r2SCAN+rVV10 gives a slab model of the antipolar orthorhombic Pbca Hf$_{0.5}$Zr$_{0.5}$O$_{2}$ (211) surface (free-standing, 5 cation layers) (Miller indices referred to a 10.0 × 5.2 × 5.1 Å cell, alternating Hf and Zr planes, under +3% biaxial strain, clean surfaces) (remark: not checked against measurements; it may have no barrier to the lower form; only metastable; the k-mesh can miss a band edge) an ionisation energy (face with the higher vacuum level) of 7.03 eV, an ionisation energy (face with the lower vacuum level) of 6.95 eV, an electron affinity (face with the higher vacuum level) of 2.69 eV, an electron affinity (face with the lower vacuum level) of 2.61 eV and a theoretical band gap (counting any surface states) of 4.3 eV.
r2SCAN+rVV10 gives an unsupported 8-cation-layer (101) slab cleaved from ferroelectric o-ZrO$_{2}$ (Pca21) (polar c axis, 1 NH substituting for O per face in a 37 Å² surface cell) (remark: the same calculation in HSE06 missed its lab check; it may have no barrier to the lower form; sensitive to the arrangement of H; only metastable; the k-mesh can miss a band edge) an ionisation energy (from the bulk band edge, polarization's negative face) of 6.99 eV.
r2SCAN+rVV10 gives an unsupported 6-cation-layer (001) slab cleaved from ferroelectric o-Hf$_{0.5}$Zr$_{0.5}$O$_{2}$ (Pca21) (polar axis c, Hf and Zr in alternating planes, 1×2 cell, with 2 OH⁻ on the positive face and 2 H⁺ on the negative face, doped with 2 Sm for Hf and 1 O vacancy per 53 Å² cell, dopants in the outermost cation layer at the negative face) (remark: not checked against measurements; includes a lasting rearrangement of the host; sensitive to the arrangement of H; the k-mesh can miss a band edge; 4f levels left out) an ionisation energy (polarization's positive face) of 6.78 eV, an ionisation energy (polarization's negative face) of 6.54 eV, an electron affinity (polarization's positive face) of 2.64 eV, an electron affinity (polarization's negative face) of 2.40 eV and a theoretical band gap (counting any surface states) of 4.1 eV.
one-shot HSE06 on r2SCAN+rVV10 orbitals and geometries gives a free-standing (001) film of 6 cation layers cut from monoclinic (P21/c) ZrO2 (2×1 cell, bare, doped with 1 Sr for Zr and 1 O vacancy per 54 Å² cell, dopants in the middle layers) (remark: not checked against measurements; the doped film is only metastable; the k-mesh can miss a band edge) an ionisation energy (face with the higher vacuum level) of 8.87 eV, an ionisation energy (face with the lower vacuum level) of 8.28 eV, an electron affinity (face with the higher vacuum level) of 3.91 eV, an electron affinity (face with the lower vacuum level) of 3.32 eV and a theoretical band gap (counting any surface states) of 5.0 eV.
r2SCAN+rVV10 predicts that an unsupported 6-cation-layer (010) slab cleaved from ferroelectric o-HfO$_{2}$ (Pca21) (polar axis c, 2×1 cell, bare, doped with 1 La for Hf and 1 interstitial H per 53 Å² cell, dopants in the second cation layer at the face with the higher vacuum level before doping) (remark: not checked against measurements; the k-mesh can miss a band edge) has an ionisation energy (face with the higher vacuum level before doping) of 8.11 eV, an ionisation energy (face with the lower vacuum level before doping) of 8.11 eV, an electron affinity (face with the higher vacuum level before doping) of 3.77 eV, an electron affinity (face with the lower vacuum level before doping) of 3.77 eV and a theoretical band gap (counting any surface states) of 4.3 eV.
one-shot HSE06 on r2SCAN+rVV10 orbitals and geometries gives an unsupported (101) thin film of I41/amd anatase TiO$_{2}$ with a thickness of 6 metal-atom layers (p(2×1), clean surfaces, 2 substitutional Sm at Ti sites with 1 O vacancy per 39 Å² cell, dopants in the surface cation layer) (remark: not checked against measurements; the k-mesh can miss a band edge; 4f levels left out) an ionisation energy (face near the dopants) of 6.85 eV and an ionisation energy (far face) of 8.39 eV.
one-shot HSE06 on r2SCAN+rVV10 orbitals and geometries gives an unsupported 6-cation-layer (001) slab cleaved from ferroelectric o-Hf$_{0.5}$Zr$_{0.5}$O$_{2}$ (Pca21) (polar c axis, alternate Hf and Zr layers, 1 × 2 in-plane cell, OH⁻/H⁺ passivation (2 of each, OH⁻ on the positive face, H⁺ on the negative face), 2 Lu-for-Hf substitution and 1 O vacancy per 53 Å² cell, dopants in the middle of the film) (remark: not checked against measurements; sensitive to the arrangement of H; the k-mesh can miss a band edge; 4f levels left out) an ionisation energy (polarization's positive face) of 7.57 eV, an ionisation energy (polarization's negative face) of 7.82 eV, an electron affinity (polarization's positive face) of 2.20 eV, an electron affinity (polarization's negative face) of 2.45 eV and a theoretical band gap (counting any surface states) of 5.4 eV.
one-shot HSE06 on r2SCAN+rVV10 orbitals and geometries gives an m-HfO$_{2}$ (-111) slab in vacuum (P21/c, 6 cation layers) (with 2 H2O taken up on each face, doped with 1 Al for Hf and 1 interstitial H per 44 Å² cell, dopants in the middle layers) (remark: not checked against measurements; sensitive to the arrangement of H; the k-mesh can miss a band edge) an ionisation energy (face with the higher vacuum level) of 7.26 eV, an ionisation energy (face with the lower vacuum level) of 7.03 eV, an electron affinity (face with the higher vacuum level) of 1.52 eV, an electron affinity (face with the lower vacuum level) of 1.29 eV and a theoretical band gap (counting any surface states) of 5.7 eV.
r2SCAN+rVV10 gives a freestanding (110)-oriented rutile TiO$_{2}$ (P42/mnm) film 6 cation layers thick (bare 2×1 supercell of 38 Å² with 1 Zr substituting for Ti, dopants in cation layer 2 from the surface) (remark: not checked against measurements; the k-mesh can miss a band edge) an ionisation energy (face near the dopants) of 7.85 eV, an ionisation energy (far face) of 7.63 eV, an electron affinity (face near the dopants) of 5.48 eV, an electron affinity (far face) of 5.26 eV and a theoretical band gap (counting any surface states) of 2.4 eV.
one-shot HSE06 on r2SCAN+rVV10 orbitals and geometries predicts that a freestanding (110)-oriented rutile GeO$_{2}$ (P42/mnm) film 6 cation layers thick (2×1 surface cell, no adsorbates) (remark: not checked against measurements; the k-mesh can miss a band edge) has an ionisation energy (mean of both faces) of 9.08 eV, an electron affinity (mean of both faces) of 5.74 eV and a theoretical band gap (counting any surface states) of 3.3 eV.
one-shot HSE06 on r2SCAN+rVV10 orbitals and geometries gives an m-Hf$_{0.5}$Zr$_{0.5}$O$_{2}$ (-111) slab in vacuum (P21/c, 6 cation layers) (Hf and Zr in alternate planes, with 2 H2O taken up on each face, doped with 2 Gd for Hf and 1 O vacancy per 44 Å² cell, dopants in the second cation layer at the face with the higher vacuum level before doping) (remark: not checked against measurements; sensitive to the arrangement of H; the k-mesh can miss a band edge; 4f levels left out) an ionisation energy (face with the higher vacuum level before doping) of 6.88 eV, an ionisation energy (face with the lower vacuum level before doping) of 7.27 eV, an electron affinity (face with the higher vacuum level before doping) of 1.36 eV, an electron affinity (face with the lower vacuum level before doping) of 1.75 eV and a theoretical band gap (counting any surface states) of 5.5 eV.
r2SCAN+rVV10 predicts that an unsupported 6-cation-layer (111) slab cleaved from ferroelectric o-Hf$_{0.5}$Zr$_{0.5}$O$_{2}$ (Pca21) (polar axis c, Hf and Zr in alternate planes, with 1 × (OH⁻ added on the positive face and H⁺ added on the negative face), doped with 1 Sr for Hf and 1 O vacancy per 45 Å² cell, dopants in the outermost cation layer at the polarization's negative face) (remark: not checked against measurements; includes a lasting rearrangement of the host; sensitive to the arrangement of H; the k-mesh can miss a band edge) has an ionisation energy (polarization's positive face) of 6.58 eV, an ionisation energy (polarization's negative face) of 5.12 eV, an electron affinity (polarization's positive face) of 2.72 eV, an electron affinity (polarization's negative face) of 1.26 eV and a theoretical band gap (counting any surface states) of 3.9 eV.